At the transition-state theory on HSE06-D3(BJ)//r²SCAN+rVV10 level, bis(ethylcyclopentadienyl)ruthenium adsorbed on a full inhibitor layer of HCOOH (bound by HCOOH + OH* → CHO2* + H2O; 1.4 per nm²) on model SiOCH: methylated a-SiO2, 2.8 Si-CH3 nm⁻², 1.4 OH nm⁻² (A = 1.45 nm² per cell) (remark: not checked against measurements; one patch of a glass that a learned potential made; the slab may have a lower form; with estimated vibrations) shows a Arrhenius activation energy of molecular desorption (250 °C) of 0.67 eV, a log10 of the rate constant of molecular desorption in s⁻¹ (150 °C) of 10.3, a log10 of the rate constant of molecular desorption in s⁻¹ (250 °C) of 11.8 and a log10 of the rate constant of molecular desorption in s⁻¹ (350 °C) of 12.8.